First-principles data

Calculations on MgNiCo5O12 (P1) with r2SCAN+U+rVV10 yield an EFG Vzz (Mg) of -0.84 ×10²¹ V/m², an asymmetry parameter η of the Mg EFG tensor of 0.12, a Mg quadrupolar coupling magnitude of 4.06 MHz, a highest Mg NQR frequency of 1.21 MHz, an EFG Vzz (Ni) of 2.88 ×10²¹ V/m² and an asymmetry parameter η of the Ni EFG tensor of 0.54.

With r²SCAN, we obtain for GaVS2 (gallium vanadium sulfide) (#187) an absorptive part of the interband relative permittivity at 3 eV of 7.6 and an absorptive part of the interband relative permittivity at 5 eV of 10.